DFT results

Calculations on Ge3S2Te4 [P3m1, trigonal] with rev-vdW-DF2 yield a mean density of states in a window of roughly ±0.2 eV centred on EF of 0.722 states/eV per atom.